formula	space group	system	theory	remark	top zone-centre optical mode [cm^-1]
tetragonal strontium orthogermanate (Sr2GeO4)	I4/mmm	+2% equibiaxial strain in (001)	r²SCAN+D3(BJ)-ATM	without LO-TO splitting	592